r2SCAN gives an In atom (bonded to 6 O at 2.09 to 2.32 Å) in non-crystalline In-Ga oxide of metal composition In:Ga = 1:2 (defect-free, quenched sample 7) (remark: such values missed their lab check, which had only other elements; a learned potential made the glass) a C_Q(¹¹⁵In) of 258 MHz and an EFG asymmetry parameter η of 0.47.
r2SCAN predicts that an In atom (bonded to 6 O at 2.12 to 2.33 Å) in amorphous In-Zn oxide (In:Zn = 1:2) (defect-free, quenched sample 7) (remark: such values missed their lab check, which had only other elements; a learned potential made the glass) has a C_Q(¹¹⁵In) of -131 MHz and an EFG asymmetry parameter η of 0.37.
LAK on r2SCAN geometries predicts that an In atom (bonded to 6 O; 3.66 Å from the defect) at an O vacancy (charge +2; the missing O was bonded to 2 In and 2 Zn; nearest metals Zn at 2.1 Å, In at 2.4 Å, Zn at 2.5 Å, In at 2.7 Å and In at 3.2 Å) in amorphous In-Zn oxide (In:Zn = 2:1) (remark: such values missed their lab check, which had only other elements; a learned potential made the glass) has a C_Q(¹¹⁵In) of -154 MHz.
HSE06 on r2SCAN geometries predicts that an In atom (bonded to 6 O; 3.21 Å from the defect) at an O vacancy (charge +2; the missing O was bonded to 3 Ga; nearest metals Ga at 1.6 Å, Ga at 2.1 Å, Ga at 2.7 Å, Ga at 2.7 Å and In at 3.2 Å) in InGaZnO4 (amorphous, quench rate = 3 K/ps) (remark: such values missed their lab check, which had only other elements; a learned potential made the glass; includes a lasting rearrangement of the glass) has a C_Q(¹¹⁵In) of -147 MHz.
r2SCAN predicts that an In atom (bonded to 4 O and 1 H; to 5 O without the defect; 2.21 Å from the defect) at an O vacancy holding two H (charge +2; as one H on metal and a hydroxyl; the missing O was bonded to 1 In, 1 Ga and 2 Zn; nearest metals Zn at 2.0 Å, Zn at 2.0 Å, In at 2.2 Å, Ga at 2.4 Å and Zn at 3.4 Å) in amorphous In-Ga-Zn-O (In:Ga:Zn = 1:1:2) (remark: such values missed their lab check, which had only other elements; a learned potential made the glass) has a C_Q(¹¹⁵In) of 233 MHz and an EFG asymmetry parameter η of 0.18.
HSE06 on r2SCAN geometries predicts that an In atom (bonded to 6 O; 2.56 Å from the defect) at an O vacancy (charge +2; the missing O was bonded to 3 In and 1 Zn; nearest metals Zn at 2.2 Å, In at 2.4 Å, In at 2.5 Å, In at 2.6 Å and In at 3.0 Å) in amorphous In-Ga-Zn oxide (In:Ga:Zn = 5:1:3) (remark: such values missed their lab check, which had only other elements; a learned potential made the glass) has a C_Q(¹¹⁵In) of 188 MHz.
LAK on r2SCAN geometries gives an In atom (bonded to 5 O; to 6 O without the defect; 2.42 Å from the defect) at an O vacancy (charge +2; the missing O was bonded to 3 In; nearest metals In at 2.2 Å, In at 2.4 Å, In at 2.6 Å, In at 3.0 Å and In at 3.4 Å) in amorphous In2O3 (a-In2O3) (remark: such values missed their lab check, which had only other elements; a learned potential made the glass) a C_Q(¹¹⁵In) of 229 MHz.
r2SCAN predicts that an In atom (bonded to 5 O at 2.09 to 2.20 Å) in non-crystalline In-Zn oxide of metal composition In:Zn = 5:1 (defect-free, quenched sample 3) (remark: such values missed their lab check, which had only other elements; a learned potential made the glass) has a C_Q(¹¹⁵In) of 196 MHz and an EFG asymmetry parameter η of 0.65.
LAK on r2SCAN geometries gives an In atom (with a share of the trapped electrons; neighbours O at 2.19, 2.22, 2.38 and 2.50 Å; nearest metal Ga at 2.70 Å; 1.72 Å from the defect) at an O vacancy holding one H (charge -1; as H on metal; the missing O was bonded to 2 In, 1 Ga and 1 Zn; nearest metals In at 1.7 Å, Ga at 1.8 Å, Zn at 2.3 Å, In at 2.5 Å and Zn at 3.8 Å) in amorphous In-Ga-Zn oxide (In:Ga:Zn = 4:1:1) (remark: such values missed their lab check, which had only other elements; a learned potential made the glass; metals trap two of the electrons, and in HSE06 such forms are almost never as stable as charge +1) a C_Q(¹¹⁵In) of -242 MHz and an EFG asymmetry parameter η of 0.47.
HSE06 on r2SCAN geometries gives an In atom (bonded to 5 O; 3.80 Å from the defect) at an O vacancy holding two H (charge 0; as two H on metals; the missing O was bonded to 2 Ga and 1 Zn; nearest metals Ga at 1.6 Å, Ga at 2.1 Å, Zn at 2.1 Å, Ga at 3.2 Å and In at 3.5 Å) in amorphous In-Ga-Zn-O (In:Ga:Zn = 10:1:1) (remark: such values missed their lab check, which had only other elements; a learned potential made the glass; includes a lasting rearrangement of the glass) a C_Q(¹¹⁵In) of 291 MHz.
LAK on r2SCAN geometries predicts that an In atom (bonded to 6 O; to 5 O without the defect; 3.80 Å from the defect) at an O vacancy holding one H (charge +1; as H on metal; the missing O was bonded to 2 In and 2 Ga; nearest metals In at 1.9 Å, Ga at 2.0 Å, In at 2.1 Å, Ga at 2.9 Å and Ga at 3.6 Å) in non-crystalline In-Ga oxide of metal composition In:Ga = 2:1 (remark: such values missed their lab check, which had only other elements; a learned potential made the glass; includes a lasting rearrangement of the glass) has a C_Q(¹¹⁵In) of 45 MHz.
HSE06 on r2SCAN geometries gives an In atom (bonded to 5 O; to 6 O without the defect; 2.75 Å from the defect) at an O vacancy holding one H (charge -1; as H on metal; the missing O was bonded to 3 In and 1 Zn; nearest metals In at 2.0 Å, In at 2.0 Å, Zn at 2.3 Å, In at 2.7 Å and Zn at 3.2 Å) in amorphous In-Ga-Zn-O (In:Ga:Zn = 4:2:3) (remark: such values missed their lab check, which had only other elements; a learned potential made the glass; it may ionize in a larger cell; metals trap two of the electrons, and in HSE06 such forms are almost never as stable as charge +1) a C_Q(¹¹⁵In) of -169 MHz.
HSE06 on r2SCAN geometries predicts that an In atom (with a share of the trapped electrons; neighbours O at 2.15, 2.21, 2.28 and 2.58 Å; nearest metal In at 2.79 Å; 4.69 Å from the defect) at interstitial H (charge -1; as a hydroxyl; nearest metals Ga at 2.4 Å, In at 2.8 Å, In at 3.0 Å, In at 3.2 Å and Ga at 3.2 Å) in amorphous In-Ga-Zn oxide (In:Ga:Zn = 3:2:1) (remark: such values missed their lab check, which had only other elements; a learned potential made the glass; it may ionize in a larger cell; metals trap two of the electrons, and in HSE06 such forms are almost never as stable as charge +1; includes a lasting rearrangement of the glass) has a C_Q(¹¹⁵In) of -194 MHz and an EFG asymmetry parameter η of 0.74.
HSE06 on r2SCAN geometries gives an In atom (bonded to 5 O and 1 H; to 5 O without the defect; 1.98 Å from the defect) at an O vacancy holding one H (charge -1; as H on metal; the missing O was bonded to 1 In, 1 Ga and 1 Zn; nearest metals Ga at 1.5 Å, In at 1.8 Å, Zn at 2.1 Å, In at 3.6 Å and In at 3.6 Å) in amorphous In-Ga-Zn-O (In:Ga:Zn = 2:1:1) (remark: such values missed their lab check, which had only other elements; a learned potential made the glass; it may ionize in a larger cell; metals trap two of the electrons, and in HSE06 such forms are almost never as stable as charge +1) a C_Q(¹¹⁵In) of 225 MHz.
r2SCAN predicts that an In atom (bonded to 6 O; 2.60 Å from the defect) at interstitial H (charge -1; as a hydroxyl; nearest metals Zn at 2.4 Å, Ga at 2.4 Å, In at 2.6 Å, In at 2.8 Å and Zn at 3.0 Å) in amorphous In-Ga-Zn oxide (In:Ga:Zn = 2:1:3) (remark: such values missed their lab check, which had only other elements; a learned potential made the glass; metals trap two of the electrons, and in HSE06 such forms are almost never as stable as charge +1) has a C_Q(¹¹⁵In) of -168 MHz and an EFG asymmetry parameter η of 0.84.
r2SCAN gives an In atom (neighbours O at 2.03, 2.08, 2.09 and 2.20 Å; nearest metal Zn at 3.10 Å; 2.44 Å from the defect) at an O vacancy (charge +2; the missing O was bonded to 1 In, 1 Ga and 1 Zn; nearest metals Zn at 2.3 Å, In at 2.4 Å, Ga at 2.6 Å, In at 3.0 Å and In at 3.2 Å) in amorphous In-Ga-Zn-O (In:Ga:Zn = 2:3:1) (remark: such values missed their lab check, which had only other elements; a learned potential made the glass; includes a lasting rearrangement of the glass) a C_Q(¹¹⁵In) of 666 MHz and an EFG asymmetry parameter η of 0.28.
HSE06 on r2SCAN geometries predicts that an In atom (bonded to 5 O; 2.65 Å from the defect) at an O vacancy (charge 0; the missing O was bonded to 1 In and 2 Ga; nearest metals Ga at 1.3 Å, Ga at 1.4 Å, In at 2.6 Å, Ga at 3.3 Å and In at 3.7 Å) in amorphous In-Ga oxide (In:Ga = 1:5) (remark: such values missed their lab check, which had only other elements; a learned potential made the glass) has a C_Q(¹¹⁵In) of 236 MHz.
HSE06 on r2SCAN geometries gives an In atom (bonded to 6 O; 3.18 Å from the defect) at interstitial H (charge -1; as a hydroxyl; nearest metals In at 2.5 Å, In at 2.5 Å, In at 2.6 Å, In at 2.8 Å and In at 3.2 Å) in non-crystalline In-Ga oxide of metal composition In:Ga = 3:1 (remark: such values missed their lab check, which had only other elements; a learned potential made the glass; metals trap two of the electrons, and in HSE06 such forms are almost never as stable as charge +1; includes a lasting rearrangement of the glass) a C_Q(¹¹⁵In) of 212 MHz.
LAK on r2SCAN geometries predicts that an In atom (with a share of the trapped electrons; neighbours O at 2.15, 2.25 and 2.48 Å; nearest metal Zn at 2.71 Å; 2.31 Å from the defect) at an O vacancy holding one H (charge -1; as H on metal; the missing O was bonded to 2 In and 2 Zn; nearest metals Zn at 1.8 Å, Zn at 2.0 Å, In at 2.3 Å, In at 2.7 Å and Zn at 3.4 Å) in non-crystalline In-Zn oxide of metal composition In:Zn = 1:5 (remark: such values missed their lab check, which had only other elements; a learned potential made the glass; it may ionize in a larger cell; metals trap two of the electrons, and in HSE06 such forms are almost never as stable as charge +1) has a C_Q(¹¹⁵In) of 271 MHz and an EFG asymmetry parameter η of 0.54.
HSE06 on r2SCAN geometries gives an In atom (bonded to 5 O at 2.10 to 2.27 Å) in non-crystalline In-Zn oxide of metal composition In:Zn = 1:1 (defect-free, quenched sample 7) (remark: such values missed their lab check, which had only other elements; a learned potential made the glass) a C_Q(¹¹⁵In) of -211 MHz.
r2SCAN predicts that an In atom (bonded to 6 O; to 5 O without the defect; 2.80 Å from the defect) at interstitial H (charge -1; as a hydroxyl; nearest metals Ga at 2.5 Å, In at 2.6 Å, In at 2.7 Å, Zn at 2.8 Å and In at 2.8 Å) in amorphous In-Ga-Zn oxide (In:Ga:Zn = 3:1:1) (remark: such values missed their lab check, which had only other elements; a learned potential made the glass; it may ionize in a larger cell; metals trap two of the electrons, and in HSE06 such forms are almost never as stable as charge +1; the sign means little, as η is near 1) has a C_Q(¹¹⁵In) of -208 MHz and an EFG asymmetry parameter η of 0.99.
LAK on r2SCAN geometries gives an In atom (bonded to 6 O; 3.81 Å from the defect) at an O vacancy (charge 0; the missing O was bonded to 1 In and 3 Zn; nearest metals Zn at 1.6 Å, Zn at 1.8 Å, Zn at 1.8 Å, In at 2.6 Å and Zn at 3.1 Å) in non-crystalline In-Zn oxide of metal composition In:Zn = 1:3 (remark: such values missed their lab check, which had only other elements; a learned potential made the glass) a C_Q(¹¹⁵In) of 195 MHz.
HSE06 on r2SCAN geometries gives an In atom (bonded to 5 O at 2.08 to 2.24 Å) in non-crystalline In-Ga oxide of metal composition In:Ga = 1:1 (defect-free, quenched sample 7) (remark: such values missed their lab check, which had only other elements; a learned potential made the glass; the sign means little, as η is near 1) a C_Q(¹¹⁵In) of 246 MHz.
LAK on r2SCAN geometries predicts that an In atom (bonded to 5 O; 3.78 Å from the defect) at an O vacancy holding one H (charge -1; as H on metal; the missing O was bonded to 1 In and 3 Zn; nearest metals Zn at 1.7 Å, Zn at 1.9 Å, Zn at 2.0 Å, In at 2.4 Å and Zn at 3.6 Å) in amorphous In-Ga-Zn-O (In:Ga:Zn = 1:1:4) (remark: such values missed their lab check, which had only other elements; a learned potential made the glass; it may ionize in a larger cell; metals trap two of the electrons, and in HSE06 such forms are almost never as stable as charge +1; includes a lasting rearrangement of the glass) has a C_Q(¹¹⁵In) of -150 MHz.